amorphous InGaZnO4, O atom (bonded to 2 In and 1 Ga; to 3 In and 1 Ga without the defect; 3.71 Å from the defect) at interstitial H (charge -1; as a hydroxyl; nearest metals In at 2.5 Å, In at 2.5 Å, In at 2.6 Å, Zn at 2.9 Å and Ga at 3.1 Å) by HSE06 on r2SCAN geometries (remark: such values missed their lab check; a learned potential made the glass; metals trap two of the electrons, and in HSE06 such forms are almost never as stable as charge +1; includes a lasting rearrangement of the glass) -> electric quadrupole coupling constant C_Q of the O-17 nucleus 5.18 MHz